First-principles data

(101)-oriented α-cristobalite SiO<sub>2</sub> with a single-silanol surface concentration of 4.9 × 10¹⁴ cm⁻², C atom (in C13H17Hf; bonded to 3 H and C; one of 2 alike) of the adsorbed product of the step O-H* + Hf(MeCp)2Me(OMe) → O-Hf(MeCp)2Me* + MeOH, coverage 0.61 per nm² by HSE06 ΔSCF on r2SCAN+rVV10 geometries (remark: its lab check passed, but had no case like this; the product may have lower forms) => core-level C 1s binding energy (from the vacuum level of the adsorbate-free surface, calibrated to one measured line) 290.20 eV